Calculated properties

r²SCAN+rVV10 gives a free-standing (110) film of 8 cation layers cut from monoclinic (P21/c) HfO2 (with 1 H2O taken up on each face per 38 Å² cell) (remark: not checked against measurements) an average metal–oxygen bond distance for surface O bonded to 3 cations of 2.09 Å, an avg. Bader charge of surface O (CN = 3) of -1.30 e, an average M–OH bond length for surface OH coordinated to 1 cation of 2.04 Å, a mean Bader charge of surface μ_1-OH of -0.68 e, an average M–OH bond length for surface OH coordinated to 2 cations of 2.12 Å and a ⟨q_Bader⟩ of μ_2-OH at the surface of -0.67 e.